Within EAM (force field), the (10-10) surface of PdNiCu2 [R-3m] (6.7 Å film) is found to have a surface energy of 1.68 J/m2.

Sr2AuAl [R3m] was studied in MS0 (remark: doubtful), where its ⟨v_F⟩ equals 3.657 10⁵ m/s.

Al5As4Sb [Imm2] was studied in DFT (PBEsol), where its Debye temperature (elastic) equals 355.3 K.

Within TM, the point defect Hf_Zr in ZrAu2Al [Fm-3m] (1 out of 8) (remark: doubtful: it includes the strain energy of another functional's geometry) is found to have a substitutional energy of 0.14 eV.

Within DFT (PBEsol), the (10-10) surface of MgLaCu2Ga2 [P-3m1] (11.0 Å film) is found to have a surface energy of 1.48 J/m2.

A (100) film of Ti2Al3 (about 8 Å thick ({110} on the underlying cubic axes), with Ge for the outermost Al) was studied in DFT-LDA, where its work function Φ equals 3.82 eV.

The (001) surface of Y6AuAg5 [P2/m] (7.6 Å film) was studied in r2SCAN meta-GGA, where its work function Φ equals 3.31 eV.

In6GaAs2PSb4 [Cm] was studied in BEEF-vdW (remark: doubtful: it includes the strain energy of another functional's geometry), where its alloy formation enthalpy from the Cm parent compounds In6GaAs3Sb4 and In6GaP3Sb4 equals -1.516 meV/atom.

Within r2SCAN meta-GGA, Bi3SbO2S4 [Cm] is found to have a D_calc of 6.361 g/cc, an avg. NN distance r_NN of 2.387 Å, an a-axis length of 11.15 Å, a unit-cell parameter b of 4.106 Å, a unit-cell edge length c of 10.58 Å and a β (conventional cell) of 101.5 °.

Within TASK, the point defect V_K^{0} (site 2 of 2) in K2S2O5 [P21/m] (36-atom simulation cell) is found to have a total magnetic moment per cell of 1 Bohr magnetons and a max. atomic spin moment m_s of 0.068 Bohr magnetons.

TiVO3 [P21/m] was studied in DFT (PBEsol), where its E_form equals -2.64 eV per atom.

Within rVV10, D022 NbPd3 [I4/mmm] is found to have a density of electronic states g(E) within roughly 0.4 eV on either side of the Fermi level of 0.518 states/eV per atom.

Within HSE06 hybrid DFT, the ScInS2 (11-20) surface [P63/mmc] (5.5 Å thick) is found to have a calculated bandgap of 1.89 eV.

Within DFT (PBEsol), the rubidium calcium trichloride (11-20) surface [R3c] (7.5 Å thick) is found to have an ionisation energy of 7.03 eV.

Within r2SCAN meta-GGA, YSc3In2N6 [Pm] is found to have an a-axis length of 5.617 Å, a unit-cell parameter b of 3.284 Å and a unit-cell edge length c of 8.024 Å.

Zr substituting for Ti in Ti6Pt7Al16 [Fm-3m] (1 in 6) was studied in r2SCAN meta-GGA, where its a-axis length equals 12.19 Å, its ⟨d⟩ from the doped site to its 16 NNs equals 3.065 Å and its atomic volume change ΔΩ/Ω_0 equals 0.892 %.